First-principles data

InTi2N (space group R-3m, rhombohedral) was studied in r2SCAN, where its rms electron velocity at the Fermi level equals 3.21 10⁵ m/s, its intraband plasma frequency for a-axis polarisation equals 3.26 eV, its plasma frequency along the b axis equals 3.26 eV, its c-axis plasma frequency equals 3.58 eV and its anisotropy ratio of the plasma frequency (max/min) equals 1.10.
SnPb2As2 (space group R-3m, rhombohedral) was studied in r2SCAN, where its rms electron velocity at the Fermi level equals 8.28 10⁵ m/s, its intraband plasma frequency for a-axis polarisation equals 3.48 eV, its plasma frequency along the b axis equals 3.48 eV and its c-axis plasma frequency equals 4.52 eV.
CuPd2Ti3O (space group Fd-3m, cubic) was studied in r2SCAN, where its rms electron velocity at the Fermi level equals 1.97 10⁵ m/s, its intraband plasma frequency for a-axis polarisation equals 2.33 eV, its plasma frequency along the b axis equals 2.33 eV and its c-axis plasma frequency equals 2.33 eV.
PbMg2N (space group Cmcm, orthorhombic) was studied in r2SCAN, where its rms electron velocity at the Fermi level equals 9.50 10⁵ m/s, its intraband plasma frequency for a-axis polarisation equals 5.73 eV, its plasma frequency along the b axis equals 1.26 eV and its c-axis plasma frequency equals 5.67 eV.
Au3Ag2Cu (space group P4/mmm, tetragonal) was studied in r2SCAN, where its rms electron velocity at the Fermi level equals 12.81 10⁵ m/s.
Within r2SCAN, In3Li2Ge3 (space group Imm2, orthorhombic) is found to have an rms electron velocity at the Fermi level of 7.28 10⁵ m/s, an intraband plasma frequency for a-axis polarisation of 4.08 eV, a plasma frequency along the b axis of 3.90 eV and a c-axis plasma frequency of 4.02 eV.
TlMoS2 (space group P63/mmc) was studied in r2SCAN, where its rms electron velocity at the Fermi level equals 6.39 10⁵ m/s, its intraband plasma frequency for a-axis polarisation equals 5.66 eV, its plasma frequency along the b axis equals 5.66 eV and its c-axis plasma frequency equals 3.11 eV.
Pd5Te4 (space group Pmm2) was studied in r2SCAN, where its rms electron velocity at the Fermi level equals 3.23 10⁵ m/s, its intraband plasma frequency for a-axis polarisation equals 3.65 eV, its plasma frequency along the b axis equals 2.77 eV and its c-axis plasma frequency equals 2.99 eV.
Within r2SCAN, Cu3SeS2 (space group R-3m, rhombohedral) is found to have an rms electron velocity at the Fermi level of 4.06 10⁵ m/s, an intraband plasma frequency for a-axis polarisation of 4.52 eV, a plasma frequency along the b axis of 4.52 eV and a c-axis plasma frequency of 2.60 eV.
Within r2SCAN, cubic zirconium mononitride is found to have an rms electron velocity at the Fermi level of 10.59 10⁵ m/s, an intraband plasma frequency for a-axis polarisation of 8.93 eV, a plasma frequency along the b axis of 8.93 eV and a c-axis plasma frequency of 8.93 eV.
Within r2SCAN, MgNdSb2 (space group Pbcm, orthorhombic) is found to have an rms electron velocity at the Fermi level of 8.84 10⁵ m/s, an intraband plasma frequency for a-axis polarisation of 0.90 eV, a plasma frequency along the b axis of 1.72 eV, a c-axis plasma frequency of 5.31 eV and an ωp,max/ωp,mid (r2SCAN) of 3.1.
Within r2SCAN, GaGe (space group P-3m1, trigonal) is found to have an rms electron velocity at the Fermi level of 6.13 10⁵ m/s, an intraband plasma frequency for a-axis polarisation of 2.98 eV, a plasma frequency along the b axis of 2.98 eV and a c-axis plasma frequency of 3.66 eV.
LiGe (space group Cmcm, orthorhombic) was studied in r2SCAN, where its rms electron velocity at the Fermi level equals 9.53 10⁵ m/s, its intraband plasma frequency for a-axis polarisation equals 5.73 eV, its plasma frequency along the b axis equals 3.80 eV and its c-axis plasma frequency equals 6.18 eV.
Within r2SCAN, AlS2 (space group P-3m1, trigonal) is found to have an rms electron velocity at the Fermi level of 5.31 10⁵ m/s, an intraband plasma frequency for a-axis polarisation of 3.92 eV, a plasma frequency along the b axis of 3.92 eV, a c-axis plasma frequency of 6.28 eV and a r2SCAN mean in-plane plasma frequency ωp,∥ of 3.92 eV.
Nb5Ba2O9 (space group P4/mmm, tetragonal) was studied in r2SCAN, where its rms electron velocity at the Fermi level equals 5.75 10⁵ m/s, its intraband plasma frequency for a-axis polarisation equals 3.65 eV, its plasma frequency along the b axis equals 3.65 eV and its c-axis plasma frequency equals 1.18 eV.
Within r2SCAN, ScHf3C4 (space group Pm-3m) is found to have an rms electron velocity at the Fermi level of 6.80 10⁵ m/s, an intraband plasma frequency for a-axis polarisation of 5.04 eV, a plasma frequency along the b axis of 5.04 eV and a c-axis plasma frequency of 5.04 eV.